Simulation summary

When VB₄ (vanadium boride) (space group Immm) is calculated with PET-OMat-S (machine-learned potential) (remark: without LO-TO splitting), the highest phonon wavenumber at q = 0 (without LO–TO splitting) is 871 cm^-1.